{"formula": "La6MgGa", "sg": "I4/mmm", "xc": "DFT-r2SCAN", "Ga 4p PDOS per atom integrated over occupied states": 2.2, "occupied Ga 4p band centre relative to EF [eV]": -1.39}
{"formula": "Sc4MgIr2Zn", "sg": "R-3m", "xc": "DFT-r2SCAN", "Sc 3d PDOS per atom integrated over occupied states": 2.0, "occupied Sc 3d band centre relative to EF [eV]": -2.11, "Ir 5d PDOS per atom integrated over occupied states": 8.1, "occupied Ir 5d band centre relative to EF [eV]": -2.81, "Zn 3d PDOS per atom integrated over occupied states": 9.9, "occupied Zn 3d band centre relative to EF [eV]": -7.45}
{"formula": "Zr₄AlGe₇", "sg": "I4̄m2", "xc": "DFT-r2SCAN", "Ge 4p PDOS per atom integrated over occupied states": 2.7, "occupied Ge 4p band centre relative to EF [eV]": -3.46}
{"formula": "Sc2RuIn", "sg": "P4/mmm", "xc": "DFT-r2SCAN", "Sc 3d PDOS per atom integrated over occupied states": 1.8, "occupied Sc 3d band centre relative to EF [eV]": -1.95, "Ru 4d PDOS per atom integrated over occupied states": 7.5, "occupied Ru 4d band centre relative to EF [eV]": -2.15, "In 5s PDOS per atom integrated over occupied states": 1.2, "occupied In 5s band centre relative to EF [eV]": -5.91}
{"formula": "CsTlAgCl3", "sg": "P21/m", "xc": "r2SCAN+rVV10", "Cs 5p PDOS per atom integrated over occupied states": 6.0, "barycentre of the filled part of the Cs 5p band referenced to the valence band edge Ev [eV]": -6.85, "Tl 6s PDOS per atom integrated over occupied states": 1.9, "barycentre of the filled part of the Tl 6s band referenced to the valence band edge Ev [eV]": -3.02, "Tl 6p PDOS per atom integrated over occupied states": 0.8, "Ag 4d PDOS per atom integrated over occupied states": 9.9}
{"formula": "Y₄Ga₆Al₇", "sg": "Im3̄m", "xc": "DFT-r2SCAN", "Y 4d PDOS per atom integrated over occupied states": 2.4, "occupied Y 4d band centre relative to EF [eV]": -2.57, "Ga 4s PDOS per atom integrated over occupied states": 1.1, "occupied Ga 4s band centre relative to EF [eV]": -6.58, "Ga 4p PDOS per atom integrated over occupied states": 2.2, "occupied Ga 4p band centre relative to EF [eV]": -3.27}
{"formula": "EuNpO₄(OH)·H₂O", "sg": "P1̄", "xc": "DFT-r2SCAN", "Eu 5d PDOS per atom integrated over occupied states": 1.0, "occupied Eu 5d band centre relative to EF [eV]": -3.59, "Eu 4f PDOS per atom integrated over occupied states": 6.2, "occupied Eu 4f band centre relative to EF [eV]": -1.17, "Np 6d PDOS per atom integrated over occupied states": 1.6, "occupied Np 6d band centre relative to EF [eV]": -4.00}
{"formula": "KNa₅I₆", "sg": "C2/m", "xc": "r2SCAN+rVV10", "K 3p PDOS per atom integrated over occupied states": 6.0, "barycentre of the filled part of the K 3p band referenced to the valence band edge Ev [eV]": -12.35, "I 5p PDOS per atom integrated over occupied states": 5.7, "barycentre of the filled part of the I 5p band referenced to the valence band edge Ev [eV]": -0.91}
{"formula": "K₅V₃F₁₄", "sg": "Cccm", "xc": "r2SCAN+U", "K 3p PDOS per atom integrated over occupied states": 6.0, "barycentre of the filled part of the K 3p band referenced to the valence band edge Ev [eV]": -12.63, "V 3d PDOS per atom integrated over occupied states": 2.9, "barycentre of the filled part of the V 3d band referenced to the valence band edge Ev [eV]": -2.44, "F 2p PDOS per atom integrated over occupied states": 5.7, "barycentre of the filled part of the F 2p band referenced to the valence band edge Ev [eV]": -4.69}
{"formula": "BaPd₂Zn", "sg": "R3̄m", "xc": "DFT-r2SCAN", "Ba 5p PDOS per atom integrated over occupied states": 6.0, "occupied Ba 5p band centre relative to EF [eV]": -13.73, "Pd 4d PDOS per atom integrated over occupied states": 9.6, "occupied Pd 4d band centre relative to EF [eV]": -2.75, "Zn 3d PDOS per atom integrated over occupied states": 10, "occupied Zn 3d band centre relative to EF [eV]": -7.14}
{"formula": "Hg(HF₂)₂", "sg": "Fddd", "xc": "DFT-r2SCAN", "Hg 5d PDOS per atom integrated over occupied states": 9.9, "barycentre of the filled part of the Hg 5d band referenced to the valence band edge Ev [eV]": -2.79, "H 1s PDOS per atom integrated over occupied states": 0.3, "barycentre of the filled part of the H 1s band referenced to the valence band edge Ev [eV]": -5.85, "F 2p PDOS per atom integrated over occupied states": 5.7, "barycentre of the filled part of the F 2p band referenced to the valence band edge Ev [eV]": -2.04}
{"formula": "BaIr₂Zn", "sg": "R3̄m", "xc": "DFT-r2SCAN", "Ba 5p PDOS per atom integrated over occupied states": 6.0, "occupied Ba 5p band centre relative to EF [eV]": -13.77, "Ir 5d PDOS per atom integrated over occupied states": 8.3, "occupied Ir 5d band centre relative to EF [eV]": -2.74, "Zn 3d PDOS per atom integrated over occupied states": 9.9, "occupied Zn 3d band centre relative to EF [eV]": -7.39}
{"formula": "Eu₃Ga₂", "sg": "C2/c", "xc": "DFT-r2SCAN", "Ga 4p PDOS per atom integrated over occupied states": 2.2, "occupied Ga 4p band centre relative to EF [eV]": -1.39}
{"formula": "Rb₂(H₆TeO₆)(SO₄)", "sg": "P2₁/c", "xc": "DFT-r2SCAN", "Rb 4p PDOS per atom integrated over occupied states": 6.0, "barycentre of the filled part of the Rb 4p band referenced to the valence band edge Ev [eV]": -8.04, "H 1s PDOS per atom integrated over occupied states": 0.3, "barycentre of the filled part of the H 1s band referenced to the valence band edge Ev [eV]": -6.30, "Te 5s PDOS per atom integrated over occupied states": 0.8, "barycentre of the filled part of the Te 5s band referenced to the valence band edge Ev [eV]": -10.51}
{"formula": "CuSn(BO3)2", "sg": "P-1", "xc": "r2SCAN+U", "Cu 3d PDOS per atom integrated over occupied states": 9.2, "barycentre of the filled part of the Cu 3d band referenced to the valence band edge Ev [eV]": -3.18, "Sn 5s PDOS per atom integrated over occupied states": 0.7, "barycentre of the filled part of the Sn 5s band referenced to the valence band edge Ev [eV]": -7.52, "Sn 5p PDOS per atom integrated over occupied states": 0.9, "barycentre of the filled part of the Sn 5p band referenced to the valence band edge Ev [eV]": -5.07}
{"formula": "C8H8CdN4S2", "sg": "C2/c", "xc": "r2SCAN+rVV10", "H 1s PDOS per atom integrated over occupied states": 0.6, "barycentre of the filled part of the H 1s band referenced to the valence band edge Ev [eV]": -6.62, "S 3p PDOS per atom integrated over occupied states": 4.4, "barycentre of the filled part of the S 3p band referenced to the valence band edge Ev [eV]": -2.47}
{"formula": "C₂₈H₁₆N₄O₂S₂", "sg": "P1̄", "xc": "r2SCAN+rVV10", "N 2p PDOS per atom integrated over occupied states": 3.5, "barycentre of the filled part of the N 2p band referenced to the valence band edge Ev [eV]": -4.14, "S 3p PDOS per atom integrated over occupied states": 3.7, "barycentre of the filled part of the S 3p band referenced to the valence band edge Ev [eV]": -4.01}
{"formula": "HfTiN", "sg": "Cmmm", "xc": "DFT-r2SCAN", "Hf 5d PDOS per atom integrated over occupied states": 2.8, "occupied Hf 5d band centre relative to EF [eV]": -2.47, "Ti 3d PDOS per atom integrated over occupied states": 2.7, "occupied Ti 3d band centre relative to EF [eV]": -2.01, "N 2p PDOS per atom integrated over occupied states": 4.1, "occupied N 2p band centre relative to EF [eV]": -5.33}
{"formula": "ScZr₂Au₃", "sg": "Cmmm", "xc": "DFT-r2SCAN", "Sc 3d PDOS per atom integrated over occupied states": 1.8, "occupied Sc 3d band centre relative to EF [eV]": -2.52, "Zr 4d PDOS per atom integrated over occupied states": 3.1, "occupied Zr 4d band centre relative to EF [eV]": -2.26, "Au 5d PDOS per atom integrated over occupied states": 9.5, "occupied Au 5d band centre relative to EF [eV]": -5.26}
{"formula": "Fe6Sn23", "sg": "Fm-3m", "xc": "DFT-r2SCAN", "Fe 3d PDOS per atom integrated over occupied states": 6.8, "occupied Fe 3d band centre relative to EF [eV]": -2.64, "Sn 5s PDOS per atom integrated over occupied states": 1.6, "occupied Sn 5s band centre relative to EF [eV]": -6.86, "Sn 5p PDOS per atom integrated over occupied states": 2.5, "occupied Sn 5p band centre relative to EF [eV]": -3.45}
{"formula": "ZrRhZn₄", "sg": "F4̄3m", "xc": "DFT-r2SCAN", "Zr 4d PDOS per atom integrated over occupied states": 3.6, "occupied Zr 4d band centre relative to EF [eV]": -2.76, "Rh 4d PDOS per atom integrated over occupied states": 8.6, "occupied Rh 4d band centre relative to EF [eV]": -2.92, "Zn 3d PDOS per atom integrated over occupied states": 9.9, "occupied Zn 3d band centre relative to EF [eV]": -8.28}
{"formula": "Hf2GaAl6", "sg": "C2/m", "xc": "DFT-r2SCAN", "Hf 5d PDOS per atom integrated over occupied states": 3.4, "occupied Hf 5d band centre relative to EF [eV]": -2.27, "Ga 4s PDOS per atom integrated over occupied states": 1.1, "occupied Ga 4s band centre relative to EF [eV]": -6.47, "Ga 4p PDOS per atom integrated over occupied states": 2.1, "occupied Ga 4p band centre relative to EF [eV]": -3.67}
{"formula": "Cs₃CuTeS₉", "sg": "Cmce", "xc": "r2SCAN+rVV10", "Cs 5p PDOS per atom integrated over occupied states": 6.0, "barycentre of the filled part of the Cs 5p band referenced to the valence band edge Ev [eV]": -8.47, "Cu 3d PDOS per atom integrated over occupied states": 9.7, "barycentre of the filled part of the Cu 3d band referenced to the valence band edge Ev [eV]": -1.67, "Te 5s PDOS per atom integrated over occupied states": 1.7, "barycentre of the filled part of the Te 5s band referenced to the valence band edge Ev [eV]": -12.51}
{"formula": "AuF3", "sg": "R-3c", "xc": "DFT-r2SCAN", "Au 5d PDOS per atom integrated over occupied states": 8.7, "barycentre of the filled part of the Au 5d band referenced to the valence band edge Ev [eV]": -3.55, "F 2p PDOS per atom integrated over occupied states": 5.6, "barycentre of the filled part of the F 2p band referenced to the valence band edge Ev [eV]": -3.80}